According to r2SCAN shifted to the HSE06 gap with spin–orbit coupling, hexagonal AgBiTeSe in P6₃mc, no. 186 has a refractive index at 589 nm (across c) of 3.86 and a refractive index at 589 nm (along c) of 4.76.
According to r2SCAN+rVV10, monoclinic Ca₂CeCl₈ in C2/m, no. 12 has a distance to the next valence band of 0.03 eV.
According to r2SCAN meta-GGA, tetragonal Ag₆(BO₄)(SO₄) in I4₁/amd, no. 141 has a quadrupole coupling size (S) of 0.329 MHz and a highest NQR line (S) of 0.165 MHz.
At the r2SCAN meta-GGA level, orthorhombic Pd₅Pt₆Ag in Immm, no. 71 shows a formation energy of -0.02 eV/atom.